Formula  Symmetry  Case  Theory  Calculated absolute deviation of the G₀W₀ quasiparticle gap from 2.3 eV [eV]
α-tin monosulfide  Pnma  -  derived from G0W0 from r2SCAN  1.03
ordered Mg0.2Cd0.8Se  I-4  start: r²SCAN  derived from G0W0 from r2SCAN  0.01